Simulation summary

| Crystal | Space group | Case | Functional | Remark | Energy relative to the Fm-3m ordering [meV atom⁻¹] |
|---|---|---|---|---|---|
| tetragonal Ba2GdSbO6 | P4/mmm | P4/mmm atomic arrangement with 67% mixed pairs | DFT-HSE06 | doubtful: it includes the strain energy of another functional's geometry | 76.69 |
| tetragonal Cs2NaScCl6 | P4/mmm | P4/mmm atomic arrangement with 33% mixed pairs | DFT-r2SCAN | - | 97.38 |
| tetragonal Ba2MgWO6 | P4/mmm | P4/mmm atomic arrangement with 33% mixed pairs | optB86b-vdW | doubtful: it includes the strain energy of another functional's geometry | 196.2 |
| tetragonal Ba2TiSnO6 | P4/mmm | P4/mmm atomic arrangement with 67% mixed pairs | DFT-HSE06 | - | 7.394 |
| K2ZrTaN6 | P4/mmm | P4/mmm order with 33% unlike pairs | PET-MAD-S 1.6 (machine-learned potential) | - | 36.17 |
| cubic VRu2Ga | Pm-3m | - | MS0 | - | 61.28 |
| cubic MnCo2Al | Pm-3m | - | mBEEF | doubtful: it includes the strain energy of another functional's geometry | 47.33 |
| tetragonal Sr2AlNbO6 | P4/mmm | P4/mmm atomic arrangement with 33% mixed pairs | DFT-PBEsol | - | 55.87 |
| tetragonal Cs2KYBr6 | P4/mmm | P4/mmm atomic arrangement with 67% mixed pairs | DFT-r2SCAN | - | 46.83 |
| tetragonal CdHfF6 | P4/mmm | P4/mmm atomic arrangement with 33% mixed pairs | AM05 | doubtful: it includes the strain energy of another functional's geometry | 232.9 |
| tetragonal Sr2HgGe | P4/mmm | P4/mmm atomic arrangement with 67% mixed pairs | LDA (VWN) | doubtful: it includes the strain energy of another functional's geometry | 41.05 |
| tetragonal HfScIr2 | P4/mmm | - | DFT (LDA) | doubtful: it includes the strain energy of another functional's geometry | 6.263 |